Computed values

1. BiVCl6 in R-3, uniaxial [0001] strain of -2%: LDA cell volume per atom 22.0 Å³/atom